Calculated properties

HSE06 run on Na2AgPO4 (I-42m), (100) surface, 12.1 Å film finished: electron affinity = 3.49 eV
r2SCAN+SOC run on Ge2Si3C3 (Pm), point defect Ga_Ge (site 2 of 2), 1 in 8 finished: density of states within about 0.4 eV of the Fermi energy = 0.119 states/eV per atom